Formula & Symmetry & Theory & Result & expt. \\
\hline
C7H10Se5 & P1 & HSE & theoretical smallest direct gap 2.460 eV; hole mass (harmonic mean over directions) 1.857 m_e & - \\
TiO2 & P63/mmc & HSE & theoretical smallest direct gap 4.952 eV & TiO2 (anatase, I41/amd): smallest direct gap 3.5 eV \\